Calculated properties

According to DFT-LDA, Hg6S2SeTe3 (Cm, No. 8) (biaxially strained by -1% in the (001) plane) has a volume of 29.3 A^3/atom. At the rVV10 level, SnF2Br2 (Cmmm, No. 65) shows a volume of 28.2 A^3/atom.